DFT results

| Compound | Space group | System | Theory | Remark | Result | expt. |
|---|---|---|---|---|---|---|
| MoCrO6 | Amm2 | - | PBEsol | - | electron effective mass 0.87 m0 | - |
| AlBN2 | P3m1 | -2% biaxial strain in the (0001) plane | PBE | - | calculated minimum vertical band gap 4.641 eV | - |
| CdZnS2 | P3m1 | at 6 GPa | PBE+D3+SOC | - | calculated minimum vertical band gap 1.792 eV | - |
| AuIn | P4/mmm | - | rSCAN | - | D(E) averaged from about 0.2 eV below to about 0.2 eV above EF 0.262 states/eV per atom; Fermi velocity averaged over the Fermi surface 13.61 10⁵ m/s | - |
| ordered Sn0.5Si0.5O2 | Cmmm | +1% uniaxial strain parallel to [001] | PBE | - | calculated band-gap energy 1.74 eV | - |
| 51R-carborundum | R3m | - | r2SCAN | doubtful: it includes the strain energy of another functional's geometry | ΔHf -0.36 eV atom⁻¹ | SiC (cubic, F-43m): formation enthalpy -65 kJ/mol |
| ordered Sn0.25Si0.75 | R3m | +4.5% biaxial strain parallel to (0001) | LDA | - | total energy per atom referenced to zero strain 44.77 meV per atom; average in-plane normal stress (+ tensile, − compressive) 6.393 GPa | - |
| Nb6PtAl | P-4m2 | - | PET-OMat-S (machine-learned potential) | - | bulk modulus B 166 GPa | - |